According to DFT (LDA), a Pb dopant on a Sn site (Pb$_{Sn}$) in TaSnS$_3$Se in P3m1, trigonal (substituted fraction x = 1/4) has a density of states N(E) averaged over approximately E$_F$ ± 0.4 eV of 0.302 states/eV per atom. According to r2SCAN+SOC, Ti6CuAl2 in P-62m has a density of states N(E) averaged over approximately E$_F$ ± 0.4 eV of 1.019 states/eV per atom. At the r2SCAN+rVV10 level, a neutral Ni-on-Si antisite in BeNi2Si in P4/mmm (32-atom cell) shows a density of states N(E) averaged over approximately E$_F$ ± 0.4 eV of 0.473 states/eV per atom. At the rVV10 level, PtTa$_2$Te$_6$ in C2/m, monoclinic shows a density of states N(E) averaged over approximately E$_F$ ± 0.4 eV of 0.301 states/eV per atom. According to DFT-PBEsol, CaCu$_6$Al$_6$ in C2/m, monoclinic has a density of states N(E) averaged over approximately E$_F$ ± 0.4 eV of 0.287 states/eV per atom. At the DFT (LDA) level, ZrCuAl2 in C2/m shows a density of states N(E) averaged over approximately E$_F$ ± 0.4 eV of 0.332 states/eV per atom. At the N12 level, a neutral W antisite on the Al site (W$_{Al}$) (next to 6 Al and 6 V) in V$_3$WAl$_2$C$_2$ in P3m1, trigonal (32 atoms/cell) shows a density of states N(E) averaged over approximately E$_F$ ± 0.4 eV of 0.607 states/eV per atom. According to DFT-HSE06, a neutral Ge antisite on the Ni site (Ge$_{Ni}$) (13-fold site) in Ni$_2$Ge in P-62m, hexagonal (27 atoms/cell) has a density of states N(E) averaged over approximately E$_F$ ± 0.4 eV of 0.200 states/eV per atom. According to DFT-HSE06, a Sc dopant on a Sn site (Sc$_{Sn}$) in A15 V$_3$Sn (substituted fraction x = 1/8) has a density of states N(E) averaged over approximately E$_F$ ± 0.4 eV of 0.808 states/eV per atom. According to rev-vdW-DF2, TaNb2W3Al2 in C2 has a density of states N(E) averaged over approximately E$_F$ ± 0.4 eV of 0.936 states/eV per atom. At the DFT-HSE06 level, SrGe2P2 in R-3m shows a density of states N(E) averaged over approximately E$_F$ ± 0.4 eV of 0.059 states/eV per atom. At the DFT-PBEsol level, La$_4$FeCo$_3$Sn$_4$N$_4$ in I-42m, tetragonal shows a density of states N(E) averaged over approximately E$_F$ ± 0.4 eV of 0.669 states/eV per atom, a spin polarization ratio near the Fermi energy of -31.87 %, a max. atomic spin moment m$_s$ of 2.216 μ_B and an energy relative to the composition-weighted average of LaCoSnN and LaFeSnN in their P4/nmm forms of 4.845 meV/atom.